## InMgLiO3 (Imm2), O-site N (site 3 of 3), 1 of 15 replaced
TM results
total spin moment per cell: 1 Bohr magnetons
highest spin magnetic moment among all atomic sites: 0.525 Bohr magnetons